First-principles data

Compound & Space group & Functional & V/N [A^3/atom] \\
\hline
HgHCl & P1 & PET-OMAD-S+D3(BJ) (machine-learned potential) & 21 \\
Sr2ZnCdO2S2 & Cm & GGA-PBEsol & 20 \\
Cu3AsTe2Se2 & C2 & r2SCAN meta-GGA & 24 \\
Ti$_2$SnAsTe$_2$ & P$\bar{4}$m2 & SCAN+rVV10 & 21 \\